PBE0-D3(BJ)//ωB97X-D3(BJ) gives the gas-phase protolysis Al(CH3CH(CH3)O)(CH3)2 + CH3CH2OH → Al(CH3CH2O)(CH3)2 + CH3CH(CH3)OH (remark: the same calculation in ωB97M-V missed its lab check on activation energies; the saddle lies below the separated products) a ΔH‡ (298 K, singlet path, vs. separated reactants) of -72.0 kJ mol⁻¹.

CCSD(T)//ωB97X-D3(BJ) gives the gas-phase ligand exchange GeH3CH3 + Al(CH3)3 → GeH2(CH3)2 + AlH(CH3)2 (remark: not checked against measurements; its basis overbinds saddles with such heavy atoms, so the barrier is probably too low) a ΔH‡ (298 K, singlet path, vs. separated reactants) of 104.8 kJ mol⁻¹.

CCSD(T)//ωB97X-D3(BJ) predicts that the gas-phase formation of Al(OH)<sub>3</sub> and C<sub>2</sub>H<sub>6</sub> from Al(C<sub>2</sub>H<sub>5</sub>)(OH)<sub>2</sub> and H<sub>2</sub>O by protonolysis (remark: the same calculation in ωB97M-V missed its lab check on activation energies) has a ΔH‡ (298 K, singlet path, vs. separated reactants) of -2.4 kJ mol⁻¹.

CCSD(T)//ωB97X-D3(BJ) gives the gas-phase protolysis GeH4 + CH3SH → GeH3SCH3 + H2 (remark: the same calculation in ωB97M-V missed its lab check on activation energies; its basis overbinds saddles with such heavy atoms, so the barrier is probably too low) a ΔH‡ (298 K, singlet path, vs. separated reactants) of 221.8 kJ mol⁻¹.

PW6B95-D3(BJ)//ωB97X-D3(BJ) gives the exchange reaction GeH<sub>4</sub>(g) + AlI<sub>3</sub>(g) → GeH<sub>3</sub>I(g) + AlHI<sub>2</sub>(g) (remark: not checked against measurements) a ΔH‡ (298 K, singlet path, vs. separated reactants) of 73.8 kJ mol⁻¹.

ωB97M-V//ωB97X-D3(BJ) gives the gas-phase oxidative addition Rh(acac) + HBr → RhH(acac)Br (acac: acetylacetonate) (remark: this method missed its lab check on activation energies; a ground state's spin is unsure) a TS enthalpy relative to isolated reactants (triplet surface, T = 298 K) of -35.1 kJ mol⁻¹.

PW6B95-D3(BJ)//ωB97X-D3(BJ) gives gas-phase abstraction from IrCl(CO)<sub>3</sub> by SiH<sub>3</sub> to form Ir(CO)<sub>3</sub> and SiH<sub>3</sub>Cl (remark: the same calculation in ωB97M-V missed its lab check on activation energies; strong spin-orbit coupling is left out) an activation enthalpy at 298 K relative to the separated reactants on the doublet surface of -65.6 kJ mol⁻¹.

ωB97M-V//ωB97X-D3(BJ) predicts that the gas-phase formation of Ti(CH<sub>3</sub>CH<sub>2</sub>O)Br<sub>3</sub> and HBr from TiBr<sub>4</sub> and CH<sub>3</sub>CH<sub>2</sub>OH by protonolysis (remark: this method missed its lab check on activation energies) has a ΔH‡ (298 K, singlet path, vs. separated reactants) of 14.6 kJ mol⁻¹.

PW6B95-D3(BJ)//ωB97X-D3(BJ) predicts that the gas-phase protolysis Ta(N(CH3)2)5 + H2O2 → Ta(N(CH3)2)4(OOH) + HN(CH3)2 (remark: the same calculation in ωB97M-V missed its lab check on activation energies; part of the path wasn't followed, so the barrier may be higher) has a ΔH‡ (298 K, singlet path, vs. separated reactants) of -28.7 kJ mol⁻¹.

ωB97M-V//ωB97X-D3(BJ) gives the gas-phase ligand exchange Ir(hfac)(CO)2 + SiH2Cl2 → IrCl(CO)2 + SiH2ClOC(CF3)(CHC(CF3)(O)) (hfac: hexafluoroacetylacetonate) (remark: not checked against measurements; the saddle lies below the separated products) a ΔH‡ (298 K, singlet path, vs. separated reactants) of 89.6 kJ mol⁻¹.

ωB97M-V//ωB97X-D3(BJ) gives the formation of WO(OH)Cl<sub>2</sub>F from WO<sub>2</sub>Cl<sub>2</sub> and HF via gas-phase addition (remark: not checked against measurements; part of the path wasn't followed, so the barrier may be higher) a ΔH‡ (298 K, singlet path, vs. separated reactants) of 24.4 kJ mol⁻¹.

PW6B95-D3(BJ)//ωB97X-D3(BJ) gives the protolysis reaction Ga(CH<sub>3</sub>)<sub>3</sub>(g) + CH<sub>3</sub>C(O)OH(g) → Ga(CH<sub>3</sub>C(O)O)(CH<sub>3</sub>)<sub>2</sub>(g) + CH<sub>4</sub>(g) (remark: the same calculation in ωB97M-V missed its lab check on activation energies) a ΔH‡ (298 K, singlet path, vs. separated reactants) of -26.6 kJ mol⁻¹.

ωB97M-V//ωB97X-D3(BJ) gives the exchange reaction GeH<sub>2</sub>Cl<sub>2</sub>(g) + AlH<sub>3</sub>(g) → GeH<sub>3</sub>Cl(g) + AlH<sub>2</sub>Cl(g) (remark: not checked against measurements) a ΔH‡ (298 K, singlet path, vs. separated reactants) of -11.0 kJ mol⁻¹.

PBE0-D3(BJ)//ωB97X-D3(BJ) gives the gas-phase oxygen transfer Rh(CH2CHCH2)(CO)2 + N2O → RhO(CH2CHCH2)(CO)2 + N2 (remark: the same calculation in ωB97M-V missed its lab check on activation energies; part of the path wasn't followed, so the barrier may be higher; a far lower saddle may exist) a ΔH‡ (298 K, singlet path, vs. separated reactants) of 199.6 kJ mol⁻¹.

ωB97M-V//ωB97X-D3(BJ) gives the exchange reaction BH<sub>2</sub>CH<sub>3</sub>(g) + SiH<sub>4</sub>(g) → BH<sub>3</sub>(g) + SiH<sub>3</sub>CH<sub>3</sub>(g) (remark: not checked against measurements) a ΔH‡ (298 K, singlet path, vs. separated reactants) of 69.2 kJ mol⁻¹.

r2SCAN-D4//ωB97X-D3(BJ) predicts that the exchange reaction SnCl<sub>4</sub>(g) + Ga(CH<sub>3</sub>)<sub>3</sub>(g) → Sn(CH<sub>3</sub>)Cl<sub>3</sub>(g) + Ga(CH<sub>3</sub>)<sub>2</sub>Cl(g) (remark: not checked against measurements) has a ΔH‡ (298 K, singlet path, vs. separated reactants) of 8.3 kJ mol⁻¹.

ωB97M-V//ωB97X-D3(BJ) gives gas-phase abstraction from YCl<sub>3</sub> by SiCl<sub>3</sub> to form YCl<sub>2</sub> and SiCl<sub>4</sub> (remark: this method missed its lab check on activation energies; the saddle lies below the separated products) an activation enthalpy at 298 K relative to the separated reactants on the doublet surface of -44.3 kJ mol⁻¹.

ωB97M-V//ωB97X-D3(BJ) gives Ir(Me-amd)(CO)<sub>2</sub> + HI → IrH(Me-amd)I(CO)<sub>2</sub> (oxidative addition, gas phase) (Me-amd: N,N'-dimethylacetamidinate) (remark: this method missed its lab check on activation energies) a ΔH‡ (298 K, singlet path, vs. separated reactants) of -2.5 kJ mol⁻¹.

r2SCAN-D4//ωB97X-D3(BJ) gives the gas-phase formation of HfBrCl<sub>3</sub> and HCl from HfCl<sub>4</sub> and HBr by protonolysis (remark: the same calculation in ωB97M-V missed its lab check on activation energies) a ΔH‡ (298 K, singlet path, vs. separated reactants) of 8.3 kJ mol⁻¹.

ωB97M-V//ωB97X-D3(BJ) predicts that the gas-phase ligand metathesis of trimethyl(methylcyclopentadienyl)platinum with TiCl<sub>4</sub> giving chlorodimethyl(methylcyclopentadienyl)platinum and Ti(CH<sub>3</sub>)Cl<sub>3</sub> (remark: not checked against measurements) has a ΔH‡ (298 K, singlet path, vs. separated reactants) of 152.4 kJ mol⁻¹.

ωB97M-V//ωB97X-D3(BJ) gives the gas-phase formation of Al(C<sub>2</sub>H<sub>5</sub>)<sub>2</sub>Br and C<sub>2</sub>H<sub>6</sub> from Al(C<sub>2</sub>H<sub>5</sub>)<sub>3</sub> and HBr by protonolysis (remark: this method missed its lab check on activation energies) a ΔH‡ (298 K, singlet path, vs. separated reactants) of -9.6 kJ mol⁻¹.

PBE0-D3(BJ)//ωB97X-D3(BJ) predicts that the vapor-phase conversion of RhH(CO)<sub>3</sub> into RhH<sub>2</sub>(PH<sub>2</sub>)(CO)<sub>3</sub> via PH<sub>3</sub> oxidative addition (remark: the same calculation in ωB97M-V missed its lab check on activation energies) has a ΔH‡ (298 K, singlet path, vs. separated reactants) of -2.3 kJ mol⁻¹.

CCSD(T)//ωB97X-D3(BJ) gives the reaction SiH<sub>2</sub>I<sub>2</sub>(g) + SiHCl<sub>3</sub>(g) → SiHI<sub>2</sub>SiCl<sub>3</sub>(g) + H<sub>2</sub>(g) (remark: not checked against measurements; its basis overbinds saddles with such heavy atoms, so the barrier is probably too low) a ΔH‡ (298 K, singlet path, vs. separated reactants) of 280.5 kJ mol⁻¹.

PBE0-D3(BJ)//ωB97X-D3(BJ) gives the gas-phase oxidative addition WCp2 + HF → WHCp2F (remark: the same calculation in ωB97M-V missed its lab check on activation energies; strong spin-orbit coupling is left out) a TS enthalpy relative to isolated reactants (triplet surface, T = 298 K) of 59.7 kJ mol⁻¹.

PBE0-D3(BJ)//ωB97X-D3(BJ) gives the gas-phase abstraction Cu(P(CH3)3)(acac) + OH → Cu(P(CH2)(CH3)2)(acac) + H2O (acac: acetylacetonate) (remark: the same calculation in ωB97M-V missed its lab check on activation energies; the saddle lies below the separated products) an activation enthalpy at 298 K relative to the separated reactants on the doublet surface of -80.0 kJ mol⁻¹.

PW6B95-D3(BJ)//ωB97X-D3(BJ) gives the gas-phase formation of SiClF<sub>3</sub> and CH<sub>4</sub> from SiClF<sub>2</sub>CH<sub>3</sub> and HF by protonolysis (remark: the same calculation in ωB97M-V missed its lab check on activation energies) a ΔH‡ (298 K, singlet path, vs. separated reactants) of 145.1 kJ mol⁻¹.

r2SCAN-D4//ωB97X-D3(BJ) gives the gas-phase ligand exchange SiH2I2 + BBr3 → SiHBrI2 + BHBr2 (remark: not checked against measurements) a ΔH‡ (298 K, singlet path, vs. separated reactants) of 69.5 kJ mol⁻¹.

PW6B95-D3(BJ)//ωB97X-D3(BJ) gives the gas-phase formation of Al(CH<sub>3</sub>)<sub>2</sub>(PH<sub>2</sub>) and H<sub>2</sub> from AlH(CH<sub>3</sub>)<sub>2</sub> and PH<sub>3</sub> by protonolysis (remark: the same calculation in ωB97M-V missed its lab check on activation energies) a ΔH‡ (298 K, singlet path, vs. separated reactants) of 52.9 kJ mol⁻¹.

PBE0-D3(BJ)//ωB97X-D3(BJ) predicts that the gas-phase formation of Ta(CH<sub>3</sub>)<sub>2</sub>Cl<sub>2</sub>I and CH<sub>4</sub> from Ta(CH<sub>3</sub>)<sub>3</sub>Cl<sub>2</sub> and HI by protonolysis (remark: the same calculation in ωB97M-V missed its lab check on activation energies) has a ΔH‡ (298 K, singlet path, vs. separated reactants) of 19.4 kJ mol⁻¹.

CCSD(T)//ωB97X-D3(BJ) gives gas-phase abstraction from TaCl<sub>5</sub> by GeH<sub>3</sub> to form TaCl<sub>4</sub> and GeH<sub>3</sub>Cl (remark: the same calculation in ωB97M-V missed its lab check on activation energies; strong spin-orbit coupling is left out; its basis overbinds saddles with such heavy atoms, so the barrier is probably too low) an activation enthalpy at 298 K relative to the separated reactants on the doublet surface of -28.0 kJ mol⁻¹.

PBE0-D3(BJ)//ωB97X-D3(BJ) gives the gas-phase protolysis Rh(EtCp)(cod) + HCl → Rh(cod)Cl + EtCpH (EtCpH: 1-ethylcyclopentadiene, cod: 1,5-cyclooctadiene) (remark: the same calculation in ωB97M-V missed its lab check on activation energies; the saddle lies below the separated products) a ΔH‡ (298 K, singlet path, vs. separated reactants) of 56.8 kJ mol⁻¹.

ωB97M-V//ωB97X-D3(BJ) predicts that the gas-phase ligand exchange Ti(N(CH3)2)2Cl2 + SiH3N(CH3)2 → Ti(N(CH3)2)3Cl + SiH3Cl (remark: not checked against measurements) has a ΔH‡ (298 K, singlet path, vs. separated reactants) of 51.7 kJ mol⁻¹.